| Crystal | Case | Functional | Remark | Stopping cross section due to elastic nuclear collisions at 161 eV [eV Å²] | Stopping cross section due to elastic nuclear collisions at 483 eV [eV Å²] | Stopping cross section due to elastic nuclear collisions at 1611 eV [eV Å²] | Stopping cross section due to elastic nuclear collisions at 4833 eV [eV Å²] |
|---|---|---|---|---|---|---|---|
| an isolated pair of neutral Ar and Zn atoms | lowest electronic state found, classical scattering by the repulsive part of the potential, Ar striking Zn at rest, by laboratory energy | scalar-relativistic r²SCAN | not checked against measurements | 255 | 440 | 765 | 1110 |